Computed values

Q: What does r2SCAN shifted to the HSE06 gap+SOC give for K2LaNpO6 in Fm-3m?
A: The onset of direct absorption at 10 per μm is 4.48 eV, the direct absorption at 589 nm is 0.00 per μm and the efficiency of an ideal solar cell 0.5 μm thick by direct absorption is 2.9 %.

Task: estimate the r2SCAN meta-GGA result for Y3Mg3Pd2Pt in P-62m.
Answer: nearest neighbours (Mg–Pt) 2.73 Å, nearest neighbours (Mg–Pd) 2.85 Å and nearest neighbours (Y–Pt) 3.01 Å